DFT results

r²SCAN+rVV10 run on CdOI₂ (#7), ISPIN = 1 finished: E_f = -0.66 eV per atom
r2SCAN run on TiMo₄Co₃ (#166) finished: magnetization M = 0.79 μB per atom
HSE06 run on ordered Mg₀.₅Cd₀.₅Se (#122) finished: theoretical energy gap = 2.51 eV
r²SCAN+rVV10 run on TlPb₂BiSe₄ (#123) finished: magnetization M = 0.00 μB per atom
the RPA on a second structure type (on r²SCAN's orbitals) run on AgBr (F-43m), type: rock salt finished: RPA total energy of the NaCl-type polymorph relative to this structure = -52 meV/atom, abs(E_RPA − E_RPA(rock salt)) = 52 meV/atom
r2SCAN run on Co₃Ga (#123), (101) surface plane finished: vacuum work function = 4.29 eV
HSE06 run on Ga8O5(BO4)(BO3)3 (Cm) finished: theoretical direct band gap = 4.89 eV, theoretical fundamental gap including spin–orbit effects = 4.87 eV; vs experiment: Ga8O5(BO4)(BO3)3 (C2/m): band gap 4.46 eV (powder, hydrothermal synthesis)
r²SCAN+rVV10 run on TiAuP (#11) finished: magnetization M = 0.00 μB per atom
r2SCAN run on LaFeGa₅Ge (#99) finished: density ρ = 6.85 g/cm^3, energy above the convex hull of competing phases = 52 meV/atom, cohesive energy Ec = 3.67 eV per atom, density of states at the Fermi energy = 0.36 per eV per atom
r²SCAN+rVV10 run on NaSrCd₂GeBi (#11) finished: E_f = -0.44 eV per atom
r2SCAN run on CaIr₃ (#156) finished: density ρ = 15.03 g/cm^3, energy above the convex hull of competing phases = 45 meV/atom, density of states at the Fermi energy = 0.80 per eV per atom
r2SCAN run on BaPd6TiSe2S6 (R-3) (remark: the magnetic order is undecided) finished: maximum on-site magnetic moment = 0.73 Bohr magnetons, saturation magnetic polarisation Js = 0.00 T, spin polarization ratio at the Fermi energy (absolute value) = 0.00 %, min(E_non-FM) − EFM = -1 meV per magnetic atom